Simulation summary

r²SCAN predicts that a Te_i center in sphalerite-type CdTe (net charge 0 e) has a mean Bader charge on 2 Te atoms at 1.4 Å from the defect centre of -0.37 e, a mean Bader charge on 2 Cd atoms at 3.0 Å from the defect centre of 0.62 e, a mean Bader charge on 2 Cd atoms at 3.5 Å from the defect centre of 0.57 e, a mean Bader charge on 2 Te atoms at 4.4 Å from the defect centre of -0.57 e, a mean Bader charge on 2 Te atoms at 4.7 Å from the defect centre of -0.59 e and a mean Bader charge on 2 Te atoms at 4.8 Å from the defect centre of -0.60 e.